Simulation summary

Formula, Symmetry, Case, Theory, Remark, Result
C, Fd-3m, "N on C's site next to a vacancy of C, net spin 0 μB at charge +1 and 1 μB at charge 0", DD-r2SCAN, may be a broken-symmetry spin state; such values missed their lab check, "Franck–Condon shift dFC in charge state +1, from the geometry of charge state 0 0.11 eV; dimensionless Huang–Rhys coupling constant S for the defect relaxing in charge state +1 from its charge 0 geometry 1.2; effective phonon frequency ħΩ for charge state +1 in the +1/0 configuration coordinate diagram 87 meV; Franck–Condon shift dFC in charge state 0, from the geometry of charge state +1 0.12 eV; dimensionless Huang–Rhys coupling constant S for the defect relaxing in charge state 0 from its charge +1 geometry 1.3; effective phonon frequency ħΩ for charge state 0 in the +1/0 configuration coordinate diagram 94 meV"
4H-CSi, -, "Al dopant on a Si site adjacent to a Si-on-C antisite defect, on the quasi-cubic site of C and the quasi-cubic site of Si, net spin 0 μB at charge +1 and 1 μB at charge 0", HSE, such values missed their lab check, "Franck–Condon shift dFC in charge state +1, from the geometry of charge state 0 0.46 eV; dimensionless Huang–Rhys coupling constant S for the defect relaxing in charge state +1 from its charge 0 geometry 11; effective phonon frequency ħΩ for charge state +1 in the +1/0 configuration coordinate diagram 36 meV; Franck–Condon shift dFC in charge state 0, from the geometry of charge state +1 0.50 eV; dimensionless Huang–Rhys coupling constant S for the defect relaxing in charge state 0 from its charge +1 geometry 12; effective phonon frequency ħΩ for charge state 0 in the +1/0 configuration coordinate diagram 37 meV"
GaInO4Zn, P2/m, "N dopant on an O site adjacent to a Sn dopant on an In site, with its cations ordered, on the In site with 6 O neighbours at a mean 2.19 Å and the O site with 1 Ga + 3 In neighbours at a mean 2.15 Å, net spin 1 μB at charge +1 and 0 μB at charge 0", DD-r2SCAN, the pair isn't bound at some charges; such values missed their lab check, "Franck–Condon shift dFC in charge state +1, from the geometry of charge state 0 1.08 eV; dimensionless Huang–Rhys coupling constant S for the defect relaxing in charge state +1 from its charge 0 geometry 33; effective phonon frequency ħΩ for charge state +1 in the +1/0 configuration coordinate diagram 28 meV; Franck–Condon shift dFC in charge state 0, from the geometry of charge state +1 1.20 eV; dimensionless Huang–Rhys coupling constant S for the defect relaxing in charge state 0 from its charge +1 geometry 34; effective phonon frequency ħΩ for charge state 0 in the +1/0 configuration coordinate diagram 32 meV"
CaF2, Fm-3m, "La on Ca's site, net spin 1 μB at charge 0 and 0 μB at charge -1, in a metastable form at charge -1", r²SCAN, one charge would lose its carrier to a band; from an extrapolated curve; such values missed their lab check, "Franck–Condon shift dFC in charge state -1, from the geometry of charge state 0 0.96 eV; dimensionless Huang–Rhys coupling constant S for the defect relaxing in charge state -1 from its charge 0 geometry 21"